Simulation summary

Formula & System & Functional & Nearest-neighbour distance from adsorbate Ru to surface Ru [Å] & Shortest C–Ru bond length between adsorbate and surface [Å] & Shortest O–Ru bond length between adsorbate and surface [Å] & Longest intra-adsorbate C-C bond length [Å] & Longest Ru-O bond length in the adsorbate [Å] & Longest C-O bond length in the adsorbate [Å] \\
\hline
Ru(acac)(CO) on Ru(101̄1) & acac: acetylacetonate & rev-vdW-DF2 & 2.52 & 2.15 & 2.08 & 1.52 & 2.10 & 1.43 \\